First-principles data

## α-lithium metaborate(010) slab, 4.4 Å thick layer
LAK results
ionization energy: 7.83 eV

## ordered Ge0.4Si0.6(100) slab in C2/m, hydrogen-terminated film, 5.7 Å thick
PBE results
ionization energy: 4.93 eV

## rutile germanium dioxide(100) slab, 4.4 Å thick layer
LDA results
ionization energy: 8.77 eV

## AlGa2P3(11-20) slab in P3m1, 3.8 Å thick layer
MS2 results
ionization energy: 5.99 eV